Computed values

HSE06 gives a (001)-oriented Ba4P2O surface (I4/mmm) (Ba-terminated, with P beneath, from the bulk band edges) an EA of 2.0 eV.
r2SCAN gives a neutral vanadium vacancy defect in Sc2VIr5B2 (P4/mbm) (V-rich chemical potentials) an unrelaxed formation energy E_f of 2.03 eV and a change in net magnetisation of 2.6 μB.